Compound; Symmetry; Method; Density of states within about 0.2 eV of the Fermi level [states/eV per atom]; Spin polarisation near the Fermi level [%]; Largest spin moment on one atom [μB]
Mn3Pt2Pd5; P4/mmm; PBEsol; 0.824; 3.85; 3.784